{"formula": "LaHgAl3", "sg": "I4mm", "xc": "PET-MAD-S 1.6 (machine-learned potential)", "lowest zone-center optical phonon frequency (negative if imaginary) [cm-1]": 61.09}